Simulation summary

compound	system	method	remark	Ru-H bond distance [Å]	shortest Ru-Ru bond distance [Å]	d_max(Ru–Ru) [Å]
Ru(0001) fully covered with fcc-site H	surface Ru atom (bonded to 2 H and 9 Ru; level with the adsorbate-free surface's top heavy atom) beside reacted O3 (split into H2O2 (with H2 from the slab, on Ru) and O (on Ru)), adsorbate coverage of 0.99 per nm²	r2SCAN+rVV10	other products may be lower	1.87	2.58	2.74